First-principles data

PBEsol predicts that interstitial C in a-HfO2/a-SiO2 with 1.7 per nm² of excess O, between TiN(001) electrodes (in the electrode's outer plane at interface 1 (with the amorphous HfO2), 8.6×10¹³ per cm²) (remark: one site in one model) has a Bader charge of the C atom of -0.80 e.